Task: estimate the r²SCAN result for a neutral vacant Li site (Vac_Li) (13-fold site) in Li2Si [R-3m, rhombohedral] (24 atoms per supercell).
Answer: density of states within about 0.4 eV of the Fermi level 0.175 states/eV per atom

Task: estimate the r²SCAN result for a Zr atom occupying an Y lattice site (Zr_Y) in AgMgY [P31m, trigonal] (substituted fraction x = 1/9).
Answer: density of states within about 0.4 eV of the Fermi level 0.802 states/eV per atom

Task: estimate the LDA result for a Cl atom occupying a S lattice site (Cl_S) (next to 3 Mo) in MoS2Se2Ti [P3m1, trigonal] (substituted fraction x = 1/8) (remark: doubtful).
Answer: density of states within about 0.4 eV of the Fermi level 0.305 states/eV per atom

Q: What does r²SCAN give for B substituting for C in Ti3AlC2 [P63/mmc] (25% B)?
A: The density of states within about 0.4 eV of the Fermi level is 0.422 states/eV per atom.

Q: What does PBEsol give for B2Ru3Th [P6/mmm, hexagonal]?
A: The density of states within about 0.4 eV of the Fermi level is 0.691 states/eV per atom.

Task: estimate the LDA result for a neutral vacant C site (Vac_C) in CNTi2 [R-3m, rhombohedral] (28 atoms per supercell).
Answer: density of states within about 0.4 eV of the Fermi level 0.326 states/eV per atom

Task: estimate the PBEsol result for a neutral P-on-In antisite (P_In) (next to 1 P and 3 Sb) in In2PSb [P3m1, trigonal] (36 atoms per supercell).
Answer: density of states within about 0.4 eV of the Fermi level 0.151 states/eV per atom

Task: estimate the LDA result for B27 SiTi.
Answer: density of states within about 0.4 eV of the Fermi level 0.393 states/eV per atom

Q: What does LDA give for a Ge atom occupying a Si lattice site (Ge_Si) (site 4 of 4) in Si4TaTi [Amm2, orthorhombic] (5% Ge-doped)?
A: The density of states within about 0.4 eV of the Fermi level is 0.430 states/eV per atom.

Q: What does rev-vdW-DF2 give for As substituting for S (site 1 of 7) in NbW3S7Se [P3m1] (1 in 21) (remark: doubtful: the average over energy may be far from the value at the Fermi level itself, and can even change the other way)?
A: The density of states within about 0.4 eV of the Fermi level is 0.229 states/eV per atom.

Q: What does PW91 give for L12 InPt3 [Pm-3m, cubic]?
A: The density of states within about 0.4 eV of the Fermi level is 0.657 states/eV per atom.

Task: estimate the revPBE result for TiNbAl6 [Cmmm].
Answer: density of states within about 0.4 eV of the Fermi level 0.330 states/eV per atom

Q: What does r²SCAN+rVV10 give for a neutral Ir-on-W antisite (Ir_W) (site 2 of 2) in IrO8RuW2 [Cmm2, orthorhombic] (24 atoms per supercell) (remark: doubtful: the average over energy may be far from the value at the Fermi level itself, and can even change the other way)?
A: The density of states within about 0.4 eV of the Fermi level is 0.267 states/eV per atom.

Q: What does PBEsol+U give for ZnNi2O4 [Fd-3m]?
A: The density of states within about 0.4 eV of the Fermi level is 0.398 states/eV per atom, the spin polarisation near the Fermi level is 99.98 % and the largest spin moment on one atom is 1.318 μB.

Q: What does PBE+D3(BJ) give for P substituting for S (site 3 of 4) in VW2NbS8 [Pmm2] (1 in 16)?
A: The density of states within about 0.4 eV of the Fermi level is 0.417 states/eV per atom, the spin polarisation near the Fermi level is -13.47 %, the net spin moment of the cell is 2.641 μB and the largest spin moment on one atom is 0.713 μB.

Q: What does vdW-DF2 give for Se4TaW [P-6m2, hexagonal]?
A: The density of states within about 0.4 eV of the Fermi level is 0.373 states/eV per atom.